Computed values

* RhCl3 + CH3CH2OH → Rh(CH3CH2O)Cl2 + HCl (gas-phase protonolysis): ωB97X-D3(BJ) (remark: a ground state's spin is unsure) entropy change of the reaction at 298 K and 1 bar -17.9 J/(mol K), zero-point energy correction to the reaction enthalpy -9.7 kJ mol⁻¹
* the gas-phase ligand exchange Ta(CH3)3Cl2 + Zn(C2H5)2 → Ta(C2H5)(CH3)3Cl + Zn(C2H5)Cl: ωB97X-D3(BJ) entropy change of the reaction at 298 K and 1 bar 14.7 J/(mol K), zero-point energy correction to the reaction enthalpy -0.9 kJ mol⁻¹
* the gas-phase oxidative addition Ir(hfac)(CO) + HCl → IrH(hfac)Cl(CO), hfac: hexafluoroacetylacetonate: ωB97X-D3(BJ) entropy change of the reaction at 298 K and 1 bar -143.4 J/(mol K), zero-point energy correction to the reaction enthalpy 8.8 kJ mol⁻¹
* the gas-phase silylation Co(acac)2 + Si2H6 → Co(SiH3)(acac) + SiH3OC(CH3)(CHC(CH3)(O)), acac: acetylacetonate: ωB97X-D3(BJ) entropy change of the reaction at 298 K and 1 bar 41.9 J/(mol K), zero-point energy correction to the reaction enthalpy 3.2 kJ mol⁻¹
* gas-phase ligand exchange via proton transfer Rh(CH2CHCH2)(CO)2 + CH3C(O)OH → Rh(CH3C(O)O)(CO)2 + CH3CHCH2: ωB97X-D3(BJ) entropy change of the reaction at 298 K and 1 bar 0.5 J/(mol K), zero-point energy correction to the reaction enthalpy -1.8 kJ mol⁻¹
* the gas-phase ligand exchange HfI4 + SiCl4 → HfClI3 + SiCl3I: ωB97X-D3(BJ) entropy change of the reaction at 298 K and 1 bar 29.9 J/(mol K), zero-point energy correction to the reaction enthalpy -0.6 kJ mol⁻¹
* gas-phase reaction Hf(CH3O)(MeCp)2(CH3) + B(OH)(OSiH3)2 → Hf(OB(OSiH3)2)(CH3O)(MeCp)2 + CH4, second reactant: a molecular model of boron's hydroxyl; surface modeled: silica: ωB97X-D3(BJ) entropy change of the reaction at 298 K and 1 bar -53.9 J/(mol K), zero-point energy correction to the reaction enthalpy -2.3 kJ mol⁻¹
* the gas-phase addition Mo((CH3)3CN)2Cl2 + SiH4 → Mo((CH3)3CNH)((CH3)3CN)(SiH3)Cl2: ωB97X-D3(BJ) entropy change of the reaction at 298 K and 1 bar -152.3 J/(mol K), zero-point energy correction to the reaction enthalpy 17.6 kJ mol⁻¹
* vapor-phase SiHCl insertion into a bond of GaF3 producing Ga(SiHClF)F2: ωB97X-D3(BJ) entropy change of the reaction at 298 K and 1 bar -146.5 J/(mol K), zero-point energy correction to the reaction enthalpy 11.8 kJ mol⁻¹
* the gas-phase abstraction Ir(EtCp)(CO)2 + CH3 → Ir(cyclo[C(CHCH3)CHCHCHCH])(CO)2 + CH4: ωB97X-D3(BJ) entropy change of the reaction at 298 K and 1 bar 6.7 J/(mol K), zero-point energy correction to the reaction enthalpy 2.1 kJ mol⁻¹
* gas-phase oxidative addition of HBr to Co(CO)2(NO) to form CoHBr(CO)2(NO): ωB97X-D3(BJ) (remark: spin-contaminated; the path may end in a higher isomer of the product) entropy change of the reaction at 298 K and 1 bar -150.8 J/(mol K), zero-point energy correction to the reaction enthalpy 10.0 kJ mol⁻¹
* gas-phase ligand exchange BCl3 + Si(CH3)3(N(CH3)2) → BCl2N(CH3)2 + SiCl(CH3)3: ωB97X-D3(BJ) entropy change of the reaction at 298 K and 1 bar -4.7 J/(mol K), zero-point energy correction to the reaction enthalpy 5.2 kJ mol⁻¹